{"compound": "β-Ga2O3", "space_group": "C2/m", "system": "Ag on Ga's site, on the Ga site with 6 O neighbours at a mean 2.00 Å, net spin 1 μB at charge +1 and 2 μB at charge 0", "method": "r2SCAN meta-GGA", "remark": "the host also self-traps holes; such barriers missed their lab check, and real ones can be far lower", "classical hole-capture energy barrier from the crossing of the configuration-coordinate curves, initial charge 0 [eV]": 0.02, "E_b (Marcus), hole capture, q = 0 [eV]": 0.03}
{"compound": "germanium-I", "system": "substitutional platinum atom (Pt(Ge)), total magnetization (μB): 1 for q = -1, 0 for q = -2", "method": "HISS", "remark": "the spin is unsure; the carrier changes its orbital on the way; from an extrapolated curve; such barriers missed their lab check, and real ones can be far lower", "classical hole-capture energy barrier from the crossing of the configuration-coordinate curves, initial charge -2 [eV]": 0.65}
{"compound": "beta-silicon nitride", "system": "osmium-for-silicon substitution (Os(Si)), total magnetization (μB): 1 for q = -5, 0 for q = -6", "method": "DD-r2SCAN", "remark": "an unsure charge correction; such barriers missed their lab check, and real ones can be far lower", "E_b,n (classical, CC diagram, q = -5 before capture) [eV]": 0.02, "non-radiative electron-capture barrier by Marcus theory, starting from charge state -5 [eV]": 0.02}
{"compound": "zinc-blende indium phosphide", "system": "lithium-for-indium substitution (Li(In)), total magnetization (μB): 0 for q = 0, 1 for q = -1", "method": "DD-r2SCAN", "remark": "the carrier changes its orbital on the way; one vibration describes it poorly; one charge would lose its carrier to a band; from an extrapolated curve; such barriers missed their lab check, and real ones can be far lower", "E_b,n (classical, CC diagram, q = 0 before capture) [eV]": 0.21, "non-radiative electron-capture barrier by Marcus theory, starting from charge state 0 [eV]": 0.00, "classical hole-capture energy barrier from the crossing of the configuration-coordinate curves, initial charge -1 [eV]": 0.74, "E_b (Marcus), hole capture, q = -1 [eV]": 0.44}
{"compound": "diamond cubic silicon", "system": "substitutional nitrogen atom (N(Si)), total magnetization (μB): 1 for q = 0, 0 for q = -1", "method": "r2SCAN meta-GGA", "remark": "such barriers missed their lab check, and real ones can be far lower", "E_b,n (classical, CC diagram, q = 0 before capture) [eV]": 0.01, "non-radiative electron-capture barrier by Marcus theory, starting from charge state 0 [eV]": 0.01, "E_b (Marcus), hole capture, q = -1 [eV]": 0.41}
{"compound": "monoclinic hafnia", "system": "pair made of an oxygen vacancy defect and a niobium-for-hafnium substitution (v(O)–Nb(Hf)), oxygen site having 3 hafnium neighbours, mean distance 2.08 Å, excess of spin-up over spin-down worth 0 μB at charge +3 and 1 μB at charge +2", "method": "HISS", "remark": "the pair isn't bound at some charges; the host also self-traps holes; such barriers missed their lab check, and real ones can be far lower", "classical hole-capture energy barrier from the crossing of the configuration-coordinate curves, initial charge +2 [eV]": 1.49, "E_b (Marcus), hole capture, q = +2 [eV]": 1.21}
{"compound": "hexagonal gallium nitride", "system": "silicon-for-nitrogen substitution (Si(N)), total magnetization (μB): 1 for q = 0, 0 for q = -1", "method": "r2SCAN meta-GGA", "remark": "from an extrapolated curve; such barriers missed their lab check, and real ones can be far lower", "classical hole-capture energy barrier from the crossing of the configuration-coordinate curves, initial charge -1 [eV]": 0.44}
{"compound": "monoclinic zirconium dioxide", "system": "sulfur-for-oxygen substitution (S(O)), oxygen site having 3 zirconium neighbours, mean distance 2.09 Å, excess of spin-up over spin-down worth 0 μB at charge +2 and 1 μB at charge +1", "method": "HISS", "remark": "it has rearranged away from the named sites; a lower electronic state was found; one charge is never the lowest (negative U); the host also self-traps holes; such barriers missed their lab check, and real ones can be far lower", "classical hole-capture energy barrier from the crossing of the configuration-coordinate curves, initial charge +1 [eV]": 0.05, "E_b (Marcus), hole capture, q = +1 [eV]": 0.08}
{"compound": "bixbyite indium(III) oxide", "space_group": "Ia3̄, cubic", "system": "chromium-for-indium substitution (Cr(In)), indium site having 6 oxygen neighbours, mean distance 2.19 Å, excess of spin-up over spin-down worth 1 μB at charge +2 and 2 μB at charge +1", "method": "DD-r2SCAN", "remark": "the host also self-traps holes; from an extrapolated curve; such barriers missed their lab check, and real ones can be far lower", "classical hole-capture energy barrier from the crossing of the configuration-coordinate curves, initial charge +1 [eV]": 0.03, "E_b (Marcus), hole capture, q = +1 [eV]": 0.04}
{"compound": "CuAu-I ordered InGaAs2", "space_group": "P-4m2", "system": "Pt on Ga's site, net spin 0 μB at charge +1 and 1 μB at charge 0", "method": "r2SCAN meta-GGA", "remark": "the spin is unsure; from an extrapolated curve; such barriers missed their lab check, and real ones can be far lower", "classical hole-capture energy barrier from the crossing of the configuration-coordinate curves, initial charge 0 [eV]": 0.01}
{"compound": "4H-silicon carbide", "system": "cadmium-for-silicon substitution (Cd(Si)), h configuration on the Si sublattice, M(q = +1) = 3 μ_B, M(q = 0) = 2 μ_B", "method": "DD-r2SCAN", "remark": "such barriers missed their lab check, and real ones can be far lower", "classical hole-capture energy barrier from the crossing of the configuration-coordinate curves, initial charge 0 [eV]": 0.15, "E_b (Marcus), hole capture, q = 0 [eV]": 0.11}
{"compound": "low quartz (silica)", "system": "oxygen vacancy defect (v(O)), overall spin moment 1 μB when the defect charge is +1, 0 μB when it is 0, metastable arrangement when it is +1", "method": "r2SCAN meta-GGA", "remark": "one charge is never the lowest (negative U); such barriers missed their lab check, and real ones can be far lower", "E_b,n (classical, CC diagram, q = +1 before capture) [eV]": 1.67}
{"compound": "2H-aluminum nitride", "system": "mercury-for-aluminum substitution (Hg(Al)), total magnetization (μB): 1 for q = 0, 0 for q = -1", "method": "HSE06 hybrid DFT", "remark": "from an extrapolated curve; such barriers missed their lab check, and real ones can be far lower", "classical hole-capture energy barrier from the crossing of the configuration-coordinate curves, initial charge -1 [eV]": 0.23}
{"compound": "C", "space_group": "Fd-3m", "system": "Ge on C's site next to a vacancy of C, net spin 1 μB at charge +1 and 2 μB at charge 0", "method": "DD-r2SCAN", "remark": "from an extrapolated curve; such barriers missed their lab check, and real ones can be far lower", "classical hole-capture energy barrier from the crossing of the configuration-coordinate curves, initial charge 0 [eV]": 0.59}
{"compound": "IGZO", "space_group": "P2/m, monoclinic", "system": "selenium-for-oxygen substitution (Se(O)), no cation disorder, O site with first shell of 2 Ga + 2 Zn at mean distance 2.03 Å, net spin moment 0 μB in charge state +2 and 1 μB in charge state +1", "method": "HISS", "remark": "one charge is never the lowest (negative U); one vibration describes it poorly; from an extrapolated curve; such barriers missed their lab check, and real ones can be far lower", "E_b,n (classical, CC diagram, q = +2 before capture) [eV]": 0.14, "non-radiative electron-capture barrier by Marcus theory, starting from charge state +2 [eV]": 0.02, "E_b (Marcus), hole capture, q = +1 [eV]": 0.04}
{"compound": "ordered Hf₀.₅Zr₀.₅O₂", "space_group": "Pc, monoclinic", "system": "zirconium vacancy defect (v(Zr)), overall spin moment 1 μB when the defect charge is -3, 0 μB when it is -4, metastable arrangement when it is -4", "method": "HISS", "remark": "one charge is never the lowest (negative U); the host also self-traps holes; from an extrapolated curve; such barriers missed their lab check, and real ones can be far lower", "classical hole-capture energy barrier from the crossing of the configuration-coordinate curves, initial charge -4 [eV]": 0.10}